DFT results

DFT (r2SCAN) gives Al1 Nb3 Zr2 (R-3m, rhombohedral) a net magnetic moment of 0.17 μB/atom.